First-principles data

Calculations on a C atom (in C8H10O2Ru; bonded to O and Ru; one of 2 alike) of the adsorbed product of the step Ru(dmbd)(CO)3 → Ru(dmbd)(CO)2* + CO (dmbd = 2,3-dimethylbutadiene) on hydroxylated (-111) surface of monoclinic HfO2 with 2.3 terminal and 2.3 bridging OH groups per nm² (at a coverage of 0.76/nm²) with r2SCAN+rVV10 (remark: the product may have lower forms) yield an interatomic distance between bonded C and O atoms of 1.15 Å, an interatomic distance between bonded C and Ru atoms of 1.88 Å and a height h above the top non-H atom of the adsorbate-free slab of 2.7 Å.

Calculations on the carbon-magnesium pair (C_O–Mg_Hf) in HfZrO4 (hafnium zirconate) (Pc) (orthorhombic (polar), (001) planes occupied alternately by Hf and Zr, defect charge -2, O site with CN = 3, C1 local symmetry) with HSE06 at r2SCAN's lattice yield a carbon–oxygen bond distance in the defect center of 1.494 Å.

Calculations on the carbon-magnesium pair (C_O–Mg_Al) in alpha-aluminum(III) oxide (defect charge 0, C1 point symmetry) with RPBE at r2SCAN's lattice yield a carbon–oxygen bond distance in the defect center of 1.614 Å.